Task: estimate the PBEsol result for the band of the Si-O stretch of O bonded to Hf and Si (mixed with the Hf-O stretch of O bonded to Hf and Si; one mode per cell) at the reacting site before the step Hf-O-H* + InMe3 → Hf-O-InMe2* + CH4 (earlier: HfCl4 binds at O-H and loses Cl as HCl, then H2O replaces the grafted group's Cl with OH, releasing HCl (three times)) on α-cristobalite SiO2(101) with 4.9 single silanols per nm² (1.6 nm² cell) (remark: such values missed their lab check in r2SCAN+rVV10).
Answer: harmonic wavenumber 1036 cm-1

Task: estimate the HSE06 on r2SCAN geometries result for an O atom (bonded to 2 In, 1 Ga and 1 Zn; to 1 In, 1 Ga and 1 Zn without the defect; 3.74 Å from the defect) at an O vacancy (charge +2; the missing O was bonded to 2 In, 1 Ga and 1 Zn; nearest metals Ga at 1.6 Å, Zn at 2.1 Å, In at 2.6 Å, In at 2.8 Å and Zn at 3.4 Å) in amorphous mixed oxide of indium, gallium and zinc in the atomic proportions 2:1:2 (remark: such values missed their lab check; a learned potential made the glass).
Answer: quadrupole coupling C_Q of ¹⁷O 3.02 MHz

Q: What does r2SCAN on HSE06 geometries give for Li incorporated on the Al sublattice in wurtzite AlN (P6$_3$mc) (charge +1, spin 3/2, about C3v symmetry, nucleus: N with 3 Al at 1.87 Å and 1 Li at 2.01 Å, 3.28 Å from the atom with the most spin) (remark: in a test radical the isotropic part was over 25% off the all-electron value)?
A: The isotropic ¹⁴N hyperfine coupling a is 7.09 MHz and the axial ¹⁴N hyperfine coupling b (A∥ = a + 2b) is 3.75 MHz.

Task: estimate the HISS result for the complex formed by Hf incorporated on the Al sublattice and the H interstitial in α-Al$_2$O$_3$ (R$\bar{3}$c) (net magnetization 0 μB (q = 0), 1 μB (q = -1)) (remark: such values missed their lab check).
Answer: relaxation energy (charge 0, from the geometry of charge -1) 1.16 eV, Huang Rhys factor (charge 0, from the geometry of charge -1) 14, effective phonon energy (charge 0, along the 0/-1 configuration coordinate) 76 meV, relaxation energy (charge -1, from the geometry of charge 0) 1.15 eV, Huang Rhys factor (charge -1, from the geometry of charge 0) 14 and effective phonon energy (charge -1, along the 0/-1 configuration coordinate) 75 meV